Computed values

Compound, Case, Theory, Remark, QCC C_Q for In-115 [MHz], EFG asymmetry parameter η
amorphous In-Ga mixed oxide with a molar In-to-Ga ratio of 2:1, "In atom (bonded to 6 O; 3.01 Å from the defect) at interstitial H (charge +1; as a hydroxyl; nearest metals Ga at 2.3 Å, In at 2.4 Å, Ga at 2.6 Å, In at 3.0 Å and In at 3.4 Å)", DFT (r2SCAN), "such values missed their lab check, which had only other elements; a learned potential made the glass", -204, 0.76